* ordered Sn<sub>0.5</sub>Si<sub>3.5</sub>Ge<sub>3</sub>C in Imm2, neutral antisite Si on the Ge sublattice (SiGe) (site 1 of 3), 32-site supercell: r²SCAN mean outward NN displacement Δr around the defect -0.030 Å, largest displacement magnitude among host-lattice atoms 0.032 Å
* FeSiTi in P-62m, neutral vacant Ti site (VTi), 27-site supercell: r²SCAN mean outward NN displacement Δr around the defect -0.064 Å, largest displacement magnitude among host-lattice atoms 0.264 Å
* WMoRh2 in Pmm2, neutral Rh-on-Mo antisite, 32-atom cell: r²SCAN mean outward NN displacement Δr around the defect -0.011 Å, largest displacement magnitude among host-lattice atoms 0.034 Å
* ordered Mg<sub>0.375</sub>Cd<sub>0.375</sub>Zn<sub>0.25</sub>O in Amm2, neutral vacant Mg site (VMg) (site 2 of 3), 32-site supercell: r²SCAN mean outward NN displacement Δr around the defect 0.209 Å, largest displacement magnitude among host-lattice atoms 0.510 Å
* TiCu6Al6 in C2/m, neutral Cu vacancy (site 1 of 2), 26-atom cell: r²SCAN mean outward NN displacement Δr around the defect -0.044 Å, largest displacement magnitude among host-lattice atoms 0.085 Å
* FeMn<sub>3</sub>Sc<sub>2</sub> in P6<sub>3</sub>/mmc, neutral antisite Mn on the Fe sublattice (MnFe), 36-site supercell: r²SCAN (remark: doubtful) mean outward NN displacement Δr around the defect 0.043 Å, largest displacement magnitude among host-lattice atoms 0.075 Å
* BiInMg in F-43m, neutral antisite In on the Mg sublattice (InMg), 24-site supercell: r²SCAN mean outward NN displacement Δr around the defect 0.057 Å, largest displacement magnitude among host-lattice atoms 0.059 Å
* AlAs<sub>4</sub>Ga<sub>5</sub>P<sub>2</sub> in Pmm2, neutral antisite Al on the Ga sublattice (AlGa) (site 4 of 5), 24-site supercell: r²SCAN mean outward NN displacement Δr around the defect 0.000 Å, largest displacement magnitude among host-lattice atoms 0.003 Å
* CuPSr in P-6m2, neutral antisite Cu on the P sublattice (CuP), 24-site supercell: r²SCAN mean outward NN displacement Δr around the defect 0.138 Å, largest displacement magnitude among host-lattice atoms 0.138 Å
* PtS<sub>2</sub>Se<sub>2</sub>Ti in Pm, neutral vacant Pt site (VPt), 24-site supercell: r2SCAN+rVV10 mean outward NN displacement Δr around the defect -0.236 Å, largest displacement magnitude among host-lattice atoms 1.663 Å
* BHO<sub>4</sub>Zn<sub>2</sub> in P2<sub>1</sub>, neutral vacant O site (VO) (site 4 of 4), 32-site supercell: r²SCAN mean outward NN displacement Δr around the defect -0.141 Å, largest displacement magnitude among host-lattice atoms 0.511 Å
* Hf<sub>5</sub>Ru<sub>6</sub>Sn in Immm, neutral vacant Ru site (VRu) (14-fold site), 24-site supercell: r²SCAN mean outward NN displacement Δr around the defect -0.021 Å, largest displacement magnitude among host-lattice atoms 0.089 Å
* CHf<sub>2</sub>N<sub>3</sub>Zr<sub>2</sub> in R-3m, neutral antisite N on the C sublattice (NC), 32-site supercell: r²SCAN mean outward NN displacement Δr around the defect 0.009 Å, largest displacement magnitude among host-lattice atoms 0.025 Å
* ordered Mg<sub>0.125</sub>Zn<sub>0.875</sub>O in Cm, neutral vacant Zn site (VZn) (site 6 of 7), 32-site supercell: r²SCAN mean outward NN displacement Δr around the defect 0.157 Å, largest displacement magnitude among host-lattice atoms 0.161 Å
* AsGa<sub>6</sub>N<sub>2</sub>P<sub>3</sub> in P3m1, neutral vacant Ga site (VGa) (next to 3 N and 1 P), 48-site supercell: r²SCAN mean outward NN displacement Δr around the defect 0.217 Å, largest displacement magnitude among host-lattice atoms 0.407 Å
* As<sub>6</sub>GaIn<sub>6</sub>N in P1, neutral vacant As site (VAs) (site 4 of 6), 42-site supercell: GGA-PBEsol mean outward NN displacement Δr around the defect -0.407 Å, largest displacement magnitude among host-lattice atoms 0.552 Å
* ordered TaW<sub>1.5</sub>Mo<sub>1.5</sub> in Pmm2, neutral vacant Ta site (VTa) (next to 4 Mo, 4 Ta and 6 W), 32-site supercell: r²SCAN mean outward NN displacement Δr around the defect -0.029 Å, largest displacement magnitude among host-lattice atoms 0.077 Å
* F<sub>5</sub>Pd<sub>2</sub> in P-1, neutral vacant F site (VF) (site 3 of 5), 28-site supercell: r²SCAN mean outward NN displacement Δr around the defect -0.118 Å, largest displacement magnitude among host-lattice atoms 0.347 Å
* Mg3Zn4Se7 in R3m, neutral Zn vacancy (site 3 of 4), 42-atom cell: r²SCAN mean outward NN displacement Δr around the defect -0.061 Å, largest displacement magnitude among host-lattice atoms 0.106 Å
* OSc<sub>3</sub>Zn in Pm-3m, neutral antisite Sc on the Zn sublattice (ScZn), 40-site supercell: r²SCAN mean outward NN displacement Δr around the defect 0.032 Å, largest displacement magnitude among host-lattice atoms 0.035 Å
* W2Mo2Se3Te5 in P3m1, neutral W-on-Mo antisite (site 1 of 2), 36-atom cell: r2SCAN+rVV10 mean outward NN displacement Δr around the defect -0.001 Å, largest displacement magnitude among host-lattice atoms 0.010 Å
* Co<sub>5</sub>Ir in Cm, neutral vacant Co site (VCo) (site 2 of 5), 36-site supercell: GGA-PBEsol mean outward NN displacement Δr around the defect -0.013 Å, largest displacement magnitude among host-lattice atoms 0.050 Å
* ScPdSn in P-62c, neutral Sc-on-Pd antisite (10-fold site), 36-atom cell: r²SCAN mean outward NN displacement Δr around the defect 0.077 Å, largest displacement magnitude among host-lattice atoms 0.201 Å
* LaPt<sub>3</sub>Sn in P4mm, neutral vacant La site (VLa), 30-site supercell: r²SCAN mean outward NN displacement Δr around the defect -0.061 Å, largest displacement magnitude among host-lattice atoms 0.096 Å